Task: estimate the r2SCAN+D4 result for C₉H₅N (P-1, triclinic) (at 3 GPa) (remark: doubtful).
Answer: hole mass (harmonic mean over directions) 2.543 m_e

Q: What does hybrid DFT (HSE06) give for PdAuAg₂Sn₆ (P2, monoclinic) (uniaxial [100] strain of +1.6%)?
A: The density of states within about 0.2 eV of the Fermi level is 0.337 states/eV per atom.